Calculated properties

Formula & Case & Method & Remark & ⁴⁷Ti isotropic hyperfine coupling constant [MHz] & Dipolar hyperfine constant T for ⁴⁷Ti (A∥ = a$_{iso}$ + 2T) [MHz] \\
\hline
rutile TiO$_{2}$ & substitutional Pd on the Ti site (PdTi), charge +2, spin 1, about Cs symmetry, nucleus: Ti with 6 O at 1.81 to 2.14 Å, 2.14 Å from the atom with the most spin & DD-PBE0 on HSE06 geometries & hardly checked against measurements for such a metal; a lower, rearranged state exists & 2.53 & -0.06 \\